{"compound": "Na6MgCl8 Suzuki phase", "method": "r2SCAN", "enthalpy of formation [eV/atom]": -2.1}
{"compound": "ErPdSi", "space_group": "Pnma", "method": "PBE", "enthalpy of formation [eV/atom]": -1.0}